Computed values

compound  space group  case  theory  remark  result
amorphous InGaZnO_x (In/Ga/Zn molar ratio 4/2/3)  -  O atom (bonded to 2 In and 1 Ga; 2.74 Å from the defect) at an O vacancy (charge 0; the missing O was bonded to 1 In and 2 Ga; nearest metals Ga at 1.5 Å, In at 1.7 Å, Ga at 2.9 Å, In at 3.0 Å and Zn at 3.2 Å)  HSE06 on r²SCAN geometries  such values missed their lab check; a learned potential made the glass  oxygen-17 quadrupolar coupling C_Q 5.01 MHz
Σ61 (954)[-111] symmetric tilt grain boundary in bcc Mo  -  -  DFT (r2SCAN)  -  minimum Mo-Mo distance 2.49 Å
clean ruthenium (0001) surface  -  reaction Ru(chd)(CO)3 → C9H7O3Ru* + H* (by C-H scission; Ru(chd)(CO)3 = tricarbonyl(1,3-cyclohexadiene)ruthenium) at a full inhibitor layer of 3-hexyne (bound by hexyne → C6H9* + ½ H2; 3.2 per nm²), less one molecule per cell,, lateral cell area: 1.57 nm²  optB88-vdW//r²SCAN+rVV10  not checked against measurements; a product has no bond to the surface, and might desorb  energy change of reaction from isolated reactants to adsorbed products 0.43 eV
initially bare diamond(100), with symmetric dimers (2×1), after adsorbing 2.0 H per nm²  -  1.01 nm² cell  r²SCAN+rVV10  r2SCAN+rVV10's magnetism here may be an artefact  back-bond scission count per cell 0.0
reaction 5/4 [Al(N(CH3)2)3]2(g) + NiCp(NO)(g) + 1/10 H2(g) → NiAl(s) + 1/2 Al(N(CH3)2)3(g) + AlCp(g) + 3/5 HN(CH3)2(g) + 27/5 CH3NCH2(g) + NH3(g) + H2O(g)  -  -  r²SCAN+rVV10//rev-vdW-DF2  this method missed its lab check, putting depositions too far uphill  electronic contribution to the reaction energy 7.33 eV; Gibbs free energy change at 200 °C for gaseous reactants and products each at 1 bar 0.97 eV; Gibbs free energy change at 300 °C for gaseous reactants and products each at 1 bar -0.23 eV; Gibbs free energy change at 400 °C for gaseous reactants and products each at 1 bar -1.43 eV
pair of neutral K and Co atoms in vacuum  -  lowest-energy state found, with respect to the isolated atoms  scalar-relativistic PBE0  not checked against measurements  pair potential V(r) at r = 1.1 Å 39.52 eV; pair potential V(r) at r = 1.2 Å 25.11 eV; pair potential V(r) at r = 1.3 Å 15.91 eV; pair potential V(r) at r = 1.4 Å 10.19 eV; pair potential V(r) at r = 1.5 Å 6.726 eV; pair potential V(r) at r = 1.6 Å 4.281 eV
pair of neutral Ne and K atoms in vacuum  -  lowest-lying state found, taken as positive with the positive pole at K  scalar-relativistic r²SCAN  -  dipole moment function μ(R) at R = 0.125 Å 4.99 D; dipole moment function μ(R) at R = 0.15 Å 4.80 D; dipole moment function μ(R) at R = 0.2 Å 4.65 D; dipole moment function μ(R) at R = 0.25 Å 4.38 D; dipole moment function μ(R) at R = 0.3 Å 2.46 D; dipole moment function μ(R) at R = 0.35 Å -0.11 D
InGaZnO₄ in the amorphous state  -  O atom (neighbours Ga at 1.88 Å (which has 4 O), Ga at 1.91 Å (4 O), Zn at 2.05 Å (4 O), Zn at 2.23 Å (4 O); 2.73 Å from the defect) at an O vacancy holding two H (charge 0; as two H on metals; the missing O was bonded to 2 Ga and 1 Zn; nearest metals Ga at 1.9 Å, Zn at 2.1 Å, Ga at 2.5 Å, Ga at 3.1 Å and Zn at 3.4 Å)  r²SCAN ΔSCF  not checked against measurements; a learned potential made the glass  O 1s chemical shift in binding energy, referenced to the average of all O sites in the defect-free film 1.21 eV
InP  F-43m  in biaxial tension in (111), equal strains in the plane, free along its normal  DFT (r2SCAN)  -  initial biaxial modulus 145 GPa
β-ZrF4(100) with one added ZrF4 unit  -  reaction Zr* + 4 F* + 3 Al(CH3)3(g) → ZrF(CH3)3(g) + 3 AlF(CH3)2(g) at the added Zr atom (originally bonded to 6 F), 1.54 nm² cell  rev-vdW-DF2//r²SCAN+rVV10  r2SCAN+rVV10 missed its lab check on which materials etch  energy of the overall reaction per atom removed 2.32 eV
aqueous [Ca(H₂O)₈]²⁺ ion  -  triangular dodecahedron, spin multiplicity 1  ωB97M-V/SMD//B3LYP-D4 with 12 explicit outer waters  -  summed IAO partial charge of the outer waters 0.41 e
aqueous [Ru(C₂H₄NO₂)(H₂O)₄]²⁺ ion  -  octahedral, doublet, ligand bound by 1 O on N and 1 carbonyl O, protonated at amide N; ligand, in any protonation state: acetohydroxamate  B3LYP-D4/C-PCM with no outer waters  -  r(O–H) for the most positive H 0.974 Å; ZPVE 448.1 kJ/mol; CN_Ru 6